We ran r2SCAN with half a core hole on an O atom (neighbours Ga at 1.83 Å (which has 4 O), Zn at 2.00 Å (4 O), In at 2.08 Å (5 O)) in low-density amorphous structure of InGaZnO4 at 4.75 grams per cubic centimetre (defect-free quenched configuration #1, spectral broadening 1 eV, measured ZnO peak used as the energy calibration standard) (remark: not checked against measurements; a learned potential made the glass) and found that its O K-edge absorption cross section at the 1st of 3 peaks is 1.10 Mb, its peak absorption cross section at the oxygen K edge (2nd peak out of 3) is 0.79 Mb and its O K-edge XANES peak cross-section (peak 3 of 3) is 0.50 Mb.